First-principles data

Q: What does r²SCAN give for Nb2AuIn (space group I4/mmm)?
A: The mean Bader basin volume (Nb) is 16.2 Å³, the mean Bader basin volume (Au) is 22.5 Å³ and the mean Bader basin volume (In) is 17.9 Å³.

Task: estimate the r²SCAN result for La3Pt2Zn9 (space group Immm).
Answer: mean Bader basin volume (La) 21.9 Å³, mean Bader basin volume (Pt) 24.2 Å³ and mean Bader basin volume (Zn) 16.9 Å³

Q: What does r²SCAN+rVV10 give for C10H10N4O2 (space group P-1)?
A: The mean Bader basin volume (C) is 9.2 Å³, the mean Bader basin volume (H) is 4.9 Å³, the mean Bader basin volume (O) is 17.7 Å³ and the mean Bader basin volume (N) is 15.3 Å³.

Q: What does r²SCAN give for Ca2Y2Pt3 (space group R-3m)?
A: The mean Bader basin volume (Ca) is 15.3 Å³, the mean Bader basin volume (Y) is 15.5 Å³ and the mean Bader basin volume (Pt) is 34.7 Å³.

Task: estimate the r²SCAN result for HfCr2Ga4 (space group I4/mmm).
Answer: mean Bader basin volume (Hf) 15.7 Å³, mean Bader basin volume (Cr) 12.4 Å³ and mean Bader basin volume (Ga) 17.1 Å³

Task: estimate the r²SCAN result for ScCu3Al2 (space group P63/mmc).
Answer: mean Bader basin volume (Sc) 11.0 Å³, mean Bader basin volume (Cu) 18.8 Å³ and mean Bader basin volume (Al) 9.7 Å³

Q: What does r²SCAN+U give for BiCoF6 (space group P-1)?
A: The mean Bader basin volume (Bi) is 17.4 Å³, the mean Bader basin volume (Co) is 7.2 Å³ and the mean Bader basin volume (F) is 15.4 Å³.

Task: estimate the r²SCAN+rVV10 result for BaAs2 (space group P21/c).
Answer: mean Bader basin volume (Ba) 28.1 Å³ and mean Bader basin volume (As) 30.7 Å³

Q: What does r²SCAN give for Ti2Pd3Au (space group P4mm)?
A: The mean Bader basin volume (Ti) is 9.6 Å³, the mean Bader basin volume (Pd) is 18.0 Å³ and the mean Bader basin volume (Au) is 20.2 Å³.

Q: What does r²SCAN give for CaBiO(PO4) (space group P-1)?
A: The mean Bader basin volume (Ca) is 12.0 Å³, the mean Bader basin volume (Bi) is 20.1 Å³, the mean Bader basin volume (P) is 2.8 Å³ and the mean Bader basin volume (O) is 15.4 Å³.

Q: What does r²SCAN give for TaAu5 (space group C2/m)?
A: The mean Bader basin volume (Ta) is 13.9 Å³ and the mean Bader basin volume (Au) is 18.4 Å³.

Q: What does r²SCAN give for Ba8Ag5Au (space group I-4)?
A: The mean Bader basin volume (Ba) is 33.7 Å³, the mean Bader basin volume (Ag) is 46.1 Å³ and the mean Bader basin volume (Au) is 46.5 Å³.

Q: What does r²SCAN give for AgV3O8 (space group C2/m)?
A: The mean Bader basin volume (Ag) is 19.6 Å³, the mean Bader basin volume (V) is 7.3 Å³ and the mean Bader basin volume (O) is 15.3 Å³.

Q: What does r²SCAN give for Ca3MnAl3Si2 (space group P-62m)?
A: The mean Bader basin volume (Ca) is 13.6 Å³, the mean Bader basin volume (Mn) is 23.6 Å³, the mean Bader basin volume (Al) is 17.8 Å³ and the mean Bader basin volume (Si) is 33.4 Å³.

Q: What does r²SCAN give for Ti3Ru2Zn (space group P4/mmm)?
A: The mean Bader basin volume (Ti) is 9.9 Å³, the mean Bader basin volume (Ru) is 20.4 Å³ and the mean Bader basin volume (Zn) is 17.6 Å³.

Task: estimate the r²SCAN result for RhIr3Al4 (space group I4/mmm).
Answer: mean Bader basin volume (Rh) 19.8 Å³, mean Bader basin volume (Ir) 23.3 Å³ and mean Bader basin volume (Al) 4.3 Å³

Q: What does r²SCAN+rVV10 give for La3ZrO (space group Pm-3m)?
A: The mean Bader basin volume (La) is 27.2 Å³, the mean Bader basin volume (Zr) is 36.1 Å³ and the mean Bader basin volume (O) is 12.1 Å³.

Q: What does r²SCAN give for EuIrAgH6 (space group F-43m)?
A: The mean Bader basin volume (Eu) is 18.2 Å³, the mean Bader basin volume (Ir) is 16.8 Å³, the mean Bader basin volume (Ag) is 19.1 Å³ and the mean Bader basin volume (H) is 6.6 Å³.

Q: What does r²SCAN+rVV10 give for FrLiCdTe2 (space group I-4m2)?
A: The mean Bader basin volume (Fr) is 43.6 Å³, the mean Bader basin volume (Li) is 4.1 Å³, the mean Bader basin volume (Cd) is 23.9 Å³ and the mean Bader basin volume (Te) is 49.5 Å³.

Q: What does r²SCAN give for Ca6Pd2O (space group P21/c)?
A: The mean Bader basin volume (Ca) is 17.5 Å³, the mean Bader basin volume (Pd) is 55.8 Å³ and the mean Bader basin volume (O) is 17.3 Å³.

Q: What does r²SCAN+rVV10 give for KNaPaTe3 (space group P21/m)?
A: The mean Bader basin volume (K) is 21.8 Å³, the mean Bader basin volume (Na) is 10.7 Å³, the mean Bader basin volume (Pa) is 23.9 Å³ and the mean Bader basin volume (Te) is 51.3 Å³.

Q: What does r²SCAN give for V3Si2 (space group P4/mbm)?
A: The mean Bader basin volume (V) is 11.0 Å³ and the mean Bader basin volume (Si) is 16.1 Å³.

Q: What does r²SCAN give for BaCmF5 (space group C2/c)?
A: The mean Bader basin volume (Ba) is 23.4 Å³, the mean Bader basin volume (Cm) is 16.3 Å³ and the mean Bader basin volume (F) is 14.3 Å³.

Task: estimate the r²SCAN result for Ca2AuP (space group Amm2).
Answer: mean Bader basin volume (Ca) 14.1 Å³, mean Bader basin volume (Au) 33.6 Å³ and mean Bader basin volume (P) 32.4 Å³